{"formula": "KAuSe", "sg": "Cmcm", "case": "(100) surface, 9.7 Å film", "xc": "TPSS", "electron affinity [eV]": 2.41}
{"formula": "Cd4S3Se", "sg": "Pmn21", "case": "(110) surface, 10.9 Å film", "xc": "DFT (r2SCAN)", "electron affinity [eV]": 4.24}
{"formula": "BaTiF6", "case": "(11-20) film, about 7 Å thick", "xc": "hybrid DFT (HSE06)", "electron affinity [eV]": 3.89}
{"formula": "AgCoCl3", "case": "ultrathin sheet", "xc": "HSEsol", "electron affinity [eV]": 4.20}
{"formula": "Ca2Ge3O8", "sg": "C2/m", "case": "(110) surface, 5.1 Å film", "xc": "DFT-LDA", "electron affinity [eV]": 4.08}
{"formula": "monoclinic Sr6S5Se(010)", "sg": "C2/m", "case": "19.1 Å film", "xc": "v2-sregTM", "electron affinity [eV]": 2.02}
{"formula": "trigonal Mg2Al2Se5", "sg": "P-3m1", "case": "ultrathin sheet, 2 layers", "xc": "DFT (r2SCAN)", "electron affinity [eV]": 3.21}
{"formula": "Cr2CoB2", "sg": "P4/mbm", "case": "(101) surface, 7.8 Å film", "xc": "HISS", "remark": "doubtful", "electron affinity [eV]": 3.66}
{"formula": "hexagonal LiAuC2(11-20)", "sg": "P-6m2", "case": "9.4 Å film", "xc": "hybrid DFT (HSE06)", "electron affinity [eV]": 4.40}
{"formula": "orthorhombic CsNa2H3(010)", "sg": "Immm", "case": "9.5 Å film", "xc": "TPSS", "electron affinity [eV]": 0.72}
{"formula": "KAsSeO6", "sg": "P312", "case": "(11-20) surface, 4.8 Å film", "xc": "HSE12s", "electron affinity [eV]": 3.07}
{"formula": "orthorhombic Ag2S3(100)", "sg": "Fdd2", "case": "15.0 Å film", "xc": "DFT (PBEsol)", "electron affinity [eV]": 4.45}
{"formula": "monoclinic HfGeN2O(010)", "sg": "Cc", "case": "12.3 Å film", "xc": "SG4", "electron affinity [eV]": 2.70}
{"formula": "KHSeO3", "sg": "P-1", "case": "(001) surface, 11.7 Å film", "xc": "r²SCAN+D4", "electron affinity [eV]": 0.75}
{"formula": "Cd2GeSe4", "sg": "I-42m", "case": "(101) surface, 5.2 Å film", "xc": "HISS", "electron affinity [eV]": 3.50}
{"formula": "orthorhombic RbSrCl3(100)", "sg": "Pnma", "case": "7.9 Å film", "xc": "rev-vdW-DF2", "electron affinity [eV]": 2.58}